DFT results

CCSD(T)//ωB97X-D3(BJ) gives the gas-phase ion-pair formation e⁻ + AlCpH → AlCp⁺ + H⁻ + e⁻ (remark: not checked against measurements) a thermochemical threshold E_th(0 K) of 8.05 eV. r²SCAN-D4//ωB97X-D3(BJ) gives the gas-phase ion-pair formation e⁻ + SO → S⁺ + O⁻ + e⁻ (remark: not checked against measurements) a thermochemical threshold E_th(0 K) of 14.53 eV. B2GP-PLYP-D3(BJ)//ωB97X-D3(BJ) gives the gas-phase dissociative ionization e⁻ + Al(OiPr)2 → Al(OiPr) + OiPr⁺ (rearranged) + 2 e⁻ (remark: not checked against measurements) a thermochemical threshold E_th(0 K) of 8.45 eV. ωB97M-V//ωB97X-D3(BJ) predicts that the gas-phase dissociative ionization e⁻ + Sn(NHMe)4 → Sn(NHMe)3⁺ + NHMe + 2 e⁻ (remark: not checked against measurements) has a thermochemical threshold E_th(0 K) of 9.02 eV. B2GP-PLYP-D3(BJ)//ωB97X-D3(BJ) predicts that the gas-phase dissociative ionization e⁻ + InMe2(vinyl) → InMe(vinyl)⁺ + CH3 + 2 e⁻ (remark: not checked against measurements) has a thermochemical threshold E_th(0 K) of 8.50 eV. CCSD(T)//ωB97X-D3(BJ) predicts that the gas-phase dissociative electron attachment e⁻ + iPrOH → OiPr + H⁻ (parent molecule: isopropanol) (remark: not checked against measurements) has a thermochemical threshold E_th(0 K) of 3.78 eV. ωB97M-V//ωB97X-D3(BJ) predicts that the reaction CFClBrI(g) + e⁻ → CFBrI⁺(g) + Cl⁻(g) + e⁻ (remark: not checked against measurements) has a thermochemical threshold E_th(0 K) of 7.39 eV. r²SCAN-D4//ωB97X-D3(BJ) predicts that dissociative electron ionisation of an isolated SbCl3(OH2) molecule into SbCl2(OH2)⁺, atomic chlorine and 2 outgoing electrons (remark: not checked against measurements) has a thermochemical threshold E_th(0 K) of 10.62 eV.